| Compound | Space group | System | Theory | Remark | Result |
|---|---|---|---|---|---|
| WNbO4 | No. 65 | - | DFT (PBEsol) | - | near-Fermi-level density of states (DOS, window half-width ≈ 0.4 eV) 0.442 states/eV per atom |
| AgCuAs2Te2 | No. 31 | - | DFT (PBE) | - | near-Fermi-level density of states (DOS, window half-width ≈ 0.4 eV) 0.245 states/eV per atom |
| TiNbN2 | I41/amd | S substituting for N, 25% S | AM05 | - | near-Fermi-level density of states (DOS, window half-width ≈ 0.4 eV) 0.447 states/eV per atom |
| IrCoSi4 | No. 166 | Au on the Ir site, 1-in-4 replacement | DFT (PBEsol) | - | near-Fermi-level density of states (DOS, window half-width ≈ 0.4 eV) 0.279 states/eV per atom |
| Ba2NbTiO6 | P4/mmm | neutral Ba vacancy, 30-atom cell | DFT (PBE) | - | near-Fermi-level density of states (DOS, window half-width ≈ 0.4 eV) 0.115 states/eV per atom |
| SnSi4C2Ge3 | No. 8 | Sb on the Ge site (site 3 of 3), 1-in-9 replacement | DFT (PBEsol) | - | near-Fermi-level density of states (DOS, window half-width ≈ 0.4 eV) 0.102 states/eV per atom |
| TiSSe | No. 164 | neutral Ti vacancy (next to 6 S), 24 atoms per supercell | DFT (PBE) | - | near-Fermi-level density of states (DOS, window half-width ≈ 0.4 eV) 0.458 states/eV per atom |
| CoAl | P213 | neutral Al-on-Co antisite, 32-atom cell | DFT (PBE) | - | near-Fermi-level density of states (DOS, window half-width ≈ 0.4 eV) 0.808 states/eV per atom; near-E_F spin polarization -7.60 %; maximum local spin moment 0.363 μB |
| Ga2AlPSb2 | No. 156 | Se on the Sb site (next to 1 Al and 3 Ga), 1-in-8 replacement | SCAN | - | near-Fermi-level density of states (DOS, window half-width ≈ 0.4 eV) 0.166 states/eV per atom |
| WMoS2Te2 | Pm | - | rVV10 | doubtful: the average over energy may be far from the value at the Fermi level itself, and can even change the other way | near-Fermi-level density of states (DOS, window half-width ≈ 0.4 eV) 0.312 states/eV per atom |
| Ag2Au3In5 | No. 6 | - | DFT-LDA | - | near-Fermi-level density of states (DOS, window half-width ≈ 0.4 eV) 0.344 states/eV per atom |
| ordered Ta0.25Nb0.75N | No. 187 | neutral H interstitial defect, 24 atoms per supercell | r2SCAN meta-GGA | - | near-Fermi-level density of states (DOS, window half-width ≈ 0.4 eV) 0.086 states/eV per atom |
| TaNb3CN3 | Pmm2 | O substituting for N (next to 2 Nb and 4 Ta), 16.7% O | DFT (PBEsol) | - | near-Fermi-level density of states (DOS, window half-width ≈ 0.4 eV) 0.248 states/eV per atom |
| ordered PtGe0.25Si0.75 | No. 11 | Ag on the Pt site (next to 2 Ge, 4 Pt and 4 Si), x_Ag = 12.5% | TPSS | - | near-Fermi-level density of states (DOS, window half-width ≈ 0.4 eV) 0.292 states/eV per atom |
| ZrTi5N6 | No. 12 | - | DFT-LDA | - | near-Fermi-level density of states (DOS, window half-width ≈ 0.4 eV) 0.393 states/eV per atom |
| ordered PtGe0.125Si0.875 | No. 6 | As on the Si site (site 1 of 5), x_As = 14.3% | PBE+SOC | - | near-Fermi-level density of states (DOS, window half-width ≈ 0.4 eV) 0.300 states/eV per atom |